Computed values

β-Si3N4 (P63/m), C on Si's site next to Hf on Si's site, charge +1, spin 1/2, about C1 symmetry, nucleus: N with 2 Si at 1.73 Å, with the most spin by hybrid DFT (HSE06) → net p spin on the atom (in its PAW sphere) 0.497 electrons
HfSiO4 (I41/amd), Al-Si pair (Al(Si)–Si(Hf)), charge 0, spin 1/2, about C1 symmetry, nucleus: O with 1 Si at 1.64 Å and 1 Hf at 2.12 Å, 2.18 Å from the atom with the most spin by hybrid DFT (HSE06) (remark: a lower, rearranged state exists) → net p spin on the atom (in its PAW sphere) 0.372 electrons
wurtzite GaN (P63mc), Li on Ga's site next to Sc on Ga's site, charge -1, spin 1/2, about C1 symmetry, nucleus: N with 4 Ga at 1.95 to 1.96 Å, 2.99 Å from the atom with the most spin by hybrid DFT (HSE06) → net p spin on the atom (in its PAW sphere) 0.033 electrons
alpha-Al2O3 (R-3c), La on Al's site next to interstitial O, charge -1, spin 1/2, about C1 symmetry, nucleus: O with 3 Al at 1.79 to 1.86 Å and 1 La at 2.55 Å, 2.13 Å from the atom with the most spin by hybrid DFT (HSE06) (remark: this charge is never the stable one) → net p spin on the atom (in its PAW sphere) 0.043 electrons
baddeleyite-type HfO2, Al-Nb pair (Al(Hf)–Nb(Hf)), charge +1, spin 1/2, about C1 symmetry, nucleus: O with 1 Al at 2.07 Å and 2 Hf at 2.28 to 2.32 Å, with the most spin by hybrid DFT (HSE06) (remark: a lower, rearranged state exists) → net p spin on the atom (in its PAW sphere) 0.692 electrons
wurtzite ZnO (P63mc), Ag on Zn's site next to a vacancy of O, charge +2, spin 1/2, about Cs symmetry, nucleus: O with 3 Zn at 1.98 to 2.01 Å and 1 Ag at 2.13 Å, 2.13 Å from the atom with the most spin by hybrid DFT (HSE06) → net p spin on the atom (in its PAW sphere) 0.226 electrons
cassiterite (SnO2), Ir-for-Sn substitution (Ir(Sn)), charge +2, spin 1/2, about D2h symmetry, nucleus: O with 1 Ir at 1.87 Å and 2 Sn at 2.24 Å, 1.87 Å from the atom with the most spin, mean of 2 alike by hybrid DFT (HSE06) → net p spin on the atom (in its PAW sphere) -0.040 electrons
hexagonal La2O3 (P-3m1), Ni on La's site, charge 0, spin 3/2, about C3v symmetry, nucleus: O with 1 Ni at 1.86 Å and 3 La at 2.53 to 2.59 Å, 1.86 Å from the atom with the most spin, mean of 3 alike by hybrid DFT (HSE06) → net p spin on the atom (in its PAW sphere) 0.199 electrons
HfZrO4 (Pc), Ga on Hf's site next to Y on Hf's site, polar orthorhombic phase, Hf and Zr in alternate (001) planes, charge -1, spin 1/2, about C1 symmetry, nucleus: O with 1 Zr at 2.06 Å, 1 Hf at 2.10 Å and 1 Y at 2.15 Å, 2.92 Å from the atom with the most spin by hybrid DFT (HSE06) (remark: a lower, rearranged state exists) → net p spin on the atom (in its PAW sphere) 0.018 electrons
rutile TiO2, Mg-H pair (Mg(Ti)–H(i)), charge 0, spin 1/2, about C1 symmetry, nucleus: O with 1 Mg at 2.09 Å and 2 Ti at 2.09 Å, with the most spin by hybrid DFT (HSE06) (remark: this charge is never the stable one) → net p spin on the atom (in its PAW sphere) 0.708 electrons
sinoite (Si2N2O), B-N pair (B(Si)–N(O)), charge 0, spin 1, about C1 symmetry, nucleus: N with 1 B at 1.56 Å and 2 Si at 1.72 Å, 2.47 Å from the atom with the most spin by hybrid DFT (HSE06) → net p spin on the atom (in its PAW sphere) 0.062 electrons
cubic diamond (C), Be-S pair (Be(C)–S(C)), charge -1, spin 1/2, about Cs symmetry, nucleus: Be with 3 C at 1.61 Å and 1 S at 1.76 Å, part of the defect, 1.76 Å from the atom with the most spin by hybrid DFT (HSE06) → net p spin on the atom (in its PAW sphere) -0.006 electrons